crystal; symmetry; case; method; result
ScHf5N4; C2/m; single rhenium impurity atom; r2SCAN; "solution energy of Re 2.05 eV; solution energy of Re referenced to its chemical potential at saturation 2.81 eV; V(cell with one Re solute) − V(pristine cell) -7.3 Å^3"
NiGa35N36; P3m1; -; r2SCAN; cell volume per atom 11.4 Å^3/atom
Pd5InP; P4/mmm; (113) surface; r2SCAN; specific surface energy 1.49 J m-2
Be15SnTe8S8; C2; -; r²SCANh; calculated bandgap energy 1.58 eV